First-principles data

At the Boltzmann equation in the hybrid HSE06, with Cd's mass set to 65.4 level, Cd4OS3 in P-43m (temperature: 300, grain: 20, mass of: Cd, mass: 65.4) shows a HSE06 mean phonon thermal conductivity κph from the Boltzmann transport equation for 20 nm grains at 300 K with the mass of one atomic species altered of 2.38 W m-1 K-1.
According to r2SCAN, TmMoO4 in C2/c has an enthalpy of formation of -3.0 eV per atom.
At the r2SCAN+U level, Cu2Al6O5(BO3)4 in Cm shows a modulus of elasticity in shear of 81 GPa and a Young's modulus (Y) of 203 GPa.
At the r2SCAN level, La3YSc4O12 in Pm shows a mean atomic volume of 13 Å³/atom.
According to r2SCANh, CuInTeS in I2_12_12_1 has a computed E_gap of 0.8 eV.
At the r2SCAN+rVV10 level, a CdIn2SiAs4(102) slab in I-42m shows an IP of 5.2 eV.
At the HSE06 level, Mg2CdZnO4 in I-42m (temperature: 300) shows a phonon thermal conductivity in the direction of highest conductivity at 300 K from HSE06 Boltzmann transport calculations of 28.02 W m-1 K-1, a κL,avg (300 K, isotopically pure, BTE, HSE06) of 25.66 W m-1 K-1, a fractional four-phonon scattering rate Γ4/Γ_tot of heat-carrying phonons at 300 K from the HSE06 Boltzmann transport equation (BTE) of 5.7 %, a κ-weighted median phonon MFP (HSE06, BTE, 300 K) of 87.4 nm, a BTE-calculated a-axis lattice thermal conductivity κL at T = 300 K at the HSE06 level of 28.02 W m-1 K-1 and a κph,b (300 K, HSE06 BTE) of 28.02 W m-1 K-1.
According to r2SCAN, ScTi2N3 in P-3m1 has a mean atomic volume of 10 Å³/atom.